We ran r2SCAN+rVV10 on As_Sb in Pd6SiSb2 (P31m) (1 in 12) and found that its substitution energy E_sub is 0.14 eV.
When Fe_Pd (12-fold site) in CuPd7P2 (Fmmm) (1 in 21) is calculated with DFT (r2SCAN), the substitution energy E_sub is 0.78 eV.
We ran DFT (r2SCAN) on Zn_Ga in Ga2HgPo4 (I-42m) (1 in 10) and found that its substitution energy E_sub is 0.30 eV.
We ran BEEF-vdW on Pb_Ti in Ta2TiZrN4 (Pmm2) (1 in 4) (remark: doubtful: it includes the strain energy of another functional's geometry) and found that its substitution energy E_sub is 6.88 eV.
When Pt_Ru in CuRuTa (I4mm) (1 in 9) is calculated with hybrid DFT (HSE06) (remark: doubtful: it includes the strain energy of another functional's geometry), the substitution energy E_sub is -0.20 eV.
We ran DFT (PBEsol) on Te_Ti in antiferrodistortive TiSrO3 (1 in 8) and found that its substitution energy E_sub is 8.02 eV.
We ran SevenNet-0 (machine-learned potential) on Sr_La (next to 8 Ge and 4 Pt) in PtLa2Ge3 (Pmm2) (1 in 8) and found that its substitution energy E_sub is 0.74 eV.
We ran DFT (PBEsol) on Ag_Pd (5-fold site) in InPd3La2Si4 (P-4m2) (1 in 12) and found that its substitution energy E_sub is 1.73 eV.